Computed values

Within hybrid DFT (HSE06), a pair made of Sr at the Hf position and Sr at the Hf position (Sr_Hf–Sr_Hf) in o-HfO2 (Pca2_1, No. 29) (charge -1, spin 1/2, about C1 symmetry, nucleus: Hf with 7 O at 2.02 to 2.29 Å, 3.99 Å from the atom with the most spin) (remark: the electron may be partly the host's own; the isotropic part lacks core polarization) is found to have an A_iso(¹⁷⁷Hf) of 27.1 MHz and a ¹⁷⁷Hf anisotropic hyperfine parameter b (A∥ = a + 2b) of 5.94 MHz.